First-principles data

At the r²SCAN level, Mg2Ni3Si-type Gd2Rh3Ga shows an E_form of -0.87 eV per atom.

At the r2SCAN+U level, FePtOsO6 (P312) shows a volume per atom of 10.8 Å^3/atom.

According to r²SCAN, tetragonal Hf1 Pt1 Te1 (P4/nmm, #129) has a bulk modulus K of 113 GPa.

According to r²SCAN, TiCoP (Pnma) has a net spin moment of 0.00 μB per atom.

According to r²SCAN, Mg4PbBi (P4/mmm) has an E_form of -0.12 eV per atom.

According to r²SCAN, rhombohedral Pt3 Ru3 U2 (R-3m, #166) has an E_form of -0.57 eV per atom.

According to HSE, MgBeF4 (I41/amd) has a calculated smallest direct band-gap energy Eg,dir of 10.35 eV.

At the r2SCAN+rVV10 level, BaTe2O6 (Cmcm) shows a calculated bandgap of 1.82 eV.

At the r2SCAN+rVV10 level, trigonal Ca2 F6 Sr1 (P-3m1, #164) shows a theoretical density of 3.68 g/cc, a formation energy with respect to competing phases of 13 meV per atom and a cohesive energy (E_coh) of 5.56 eV per atom.

According to r²SCAN, cubic Ni3 O4 (Fd-3m, #227) has a net spin moment of 0.00 μB per atom.

According to HSE, monoclinic B2 Mg1 Ni2 O6 (P2/m, #10) has a lowering of the HSE06 energy gap when all spins are set parallel of 0.58 eV and an Eg (HSE06, FM) of 4.42 eV.

At the HSEsol level, tetragonal K5 Na1 S3 (I-4m2, #119) shows a calculated smallest direct band-gap energy Eg,dir of 3.28 eV, a theoretical density of 1.86 g/cc and a formation energy with respect to competing phases of 33 meV per atom.

According to r2SCAN+rVV10, orthorhombic Ga3 Ir1 Se3 (Pmn21, #31) has a volume per atom of 20.4 Å^3/atom.

At the r2SCAN+U fit to orders level, rhombohedral Ac2 Mn1 Ni1 O6 (R-3, #148) (transition: Curie) shows a Weiss constant from a fit to ordered spin states of 438 K, a spin-wave bandwidth from exchange constants fitted to magnetic orderings of 245 meV and a spin-wave stiffness constant from a fit to the energies of magnetic configurations of 191 meV Å².

At the HSE level, NaAlP8 (P-1) shows a calculated smallest direct band-gap energy Eg,dir of 1.30 eV.

At the HSE level, rhombohedral Ge1 Sn1 Te2 (R3m, #160) shows a calculated smallest direct band-gap energy Eg,dir of 0.76 eV.